DFT results

A palladium substitutional on platinum (PdPt) in rhombohedral Al4Pt3Rh (R3, rhombohedral) (sublattice concentration 1/12) was studied in r2SCAN+SOC, where its DOS near E_F (about ±0.4 eV) equals 0.394 states/eV per atom. Within r2SCAN+D3(BJ)-ATM, a chlorine substitutional on tellurium (ClTe) in tetragonal AlCu2Te4Zn (I-42m, tetragonal) (sublattice concentration 1/16) is found to have a DOS near E_F (about ±0.4 eV) of 0.386 states/eV per atom. Within TM, Ga substituting for Si (site 1 of 2) in LaYRh4Si4 (Cmmm) (1 in 12) is found to have a DOS near E_F (about ±0.4 eV) of 0.469 states/eV per atom. Within r²SCAN, trigonal AlGe2MgY (P3m1, trigonal) is found to have a DOS near E_F (about ±0.4 eV) of 0.128 states/eV per atom. A sulfur substitutional on oxygen (SO) in rhombohedral La4O (R-3m, rhombohedral) (sublattice concentration 1/7) was studied in HSE06, where its DOS near E_F (about ±0.4 eV) equals 0.870 states/eV per atom. A titanium substitutional on hafnium (TiHf) (next to 9 Hf, 1 Pd and 4 Pt) in tetragonal Hf4PdPt (P4/mmm, tetragonal) (12.5% Ti doping) was studied in r²SCAN, where its DOS near E_F (about ±0.4 eV) equals 0.587 states/eV per atom. Within HISS, a neutral vacancy on the aluminum sublattice (VAl) in monoclinic Al2As5In3 (C2/m, monoclinic) (30-atom supercell) is found to have a DOS near E_F (about ±0.4 eV) of 0.411 states/eV per atom. Within HSE06, a neutral Ti vacancy (site 2 of 3) in ZrTi5C6 (P4/mmm) (48-atom cell) is found to have a DOS near E_F (about ±0.4 eV) of 0.141 states/eV per atom. Within HSE06, a neutral S-on-C antisite in Zr4InC2S (P-6m2) (32-atom cell) is found to have a DOS near E_F (about ±0.4 eV) of 0.226 states/eV per atom. trigonal IrPtRhY3Zn3 (P3, trigonal) was studied in r2SCAN+rVV10, where its DOS near E_F (about ±0.4 eV) equals 0.523 states/eV per atom. Within MS-B86bl, hexagonal In4Ir2Y3 (P-6, hexagonal) is found to have a DOS near E_F (about ±0.4 eV) of 0.564 states/eV per atom. A germanium substitutional on indium (GeIn) in Cu3Au-type InNi3 (12.5% Ge doping) was studied in PBEsol, where its DOS near E_F (about ±0.4 eV) equals 1.103 states/eV per atom, its spin polarisation of the electronic states near the Fermi level equals -26.07 %, its cell spin magnetic moment equals 5.004 Bohr magnetons and its largest local spin magnetic moment μ_spin equals 0.243 Bohr magnetons.